DFT results

Task: estimate the SevenNet-l3i5 (machine-learned potential) result for ZnSnMg₂O₄ (Cmmm) (remark: doubtful: the cell and its end members may not have kept one structure).
Answer: mixing energy relative to Mg₃ZnO₄ and Sn₃ZnO₄ in the Cmmm structure 159.5 meV atom⁻¹